Simulation summary

We ran AM05 on GaAlAgS3Br in #8 (1:1 superlattice) (remark: doubtful) and found that its reciprocal of the direction-averaged inverse hole effective mass is 1.155 m_0.

We ran r2SCAN on Ag2CsBrCl2 in #63 and found that its reciprocal of the direction-averaged inverse hole effective mass is 1.606 m_0.

When cadmium germanium nitride in #122 is calculated with PBEsol (remark: doubtful), the reciprocal of the direction-averaged inverse hole effective mass is 0.272 m_0.

When AlInCu2S2Te2 in #1 is calculated with AM05, the reciprocal of the direction-averaged inverse hole effective mass is 0.330 m_0.

When Sn2In2SrBaH2 in #6 (1:1 superlattice) is calculated with r2SCAN, the reciprocal of the direction-averaged inverse hole effective mass is 0.091 m_0.

When AuAgGeO2 in #15 is calculated with r2SCAN (remark: doubtful), the reciprocal of the direction-averaged inverse hole effective mass is 0.471 m_0.

We ran PBEsol on hafnium dioxide in #31 (remark: doubtful) and found that its reciprocal of the direction-averaged inverse hole effective mass is 3.301 m_0.

When TiPt2Se3S3 in R3 (1 + 1 superlattice) is calculated with r2SCAN+D3(BJ), the reciprocal of the direction-averaged inverse hole effective mass is 1.299 m_0.

We ran WC on 3R-silver gallate (remark: doubtful) and found that its reciprocal of the direction-averaged inverse hole effective mass is 0.695 m_0.

When Al2SbAs in #65 (1:1 superlattice) is calculated with LDA, the reciprocal of the direction-averaged inverse hole effective mass is 0.338 m_0 and the median energy of optical excitations is 3.729 eV.

When CdZnC2N4 in #164 (3:3 superlattice) is calculated with r2SCAN (remark: doubtful), the reciprocal of the direction-averaged inverse hole effective mass is 0.740 m_0.

When titania in #141 is calculated with GLLB-SC (remark: doubtful), the reciprocal of the direction-averaged inverse hole effective mass is 1.660 m_0. In experiments on TiO2 (anatase, I41/amd), the hole mass is 0.8 m_e (298 K).

We ran r2SCAN on Cd2Zn2SSeTe2 in #5 (1:1 superlattice) and found that its reciprocal of the direction-averaged inverse hole effective mass is 0.295 m_0.

We ran HSE06 on KTaO3 in Pm-3m (remark: doubtful) and found that its reciprocal of the direction-averaged inverse hole effective mass is 1.397 m_0.

When chalcopyrite MgGeSb2 is calculated with r2SCAN, the reciprocal of the direction-averaged inverse hole effective mass is 0.123 m_0.

When Hf2Au2InGa in R3m (1 + 1 superlattice) is calculated with WC, the reciprocal of the direction-averaged inverse hole effective mass is 0.741 m_0.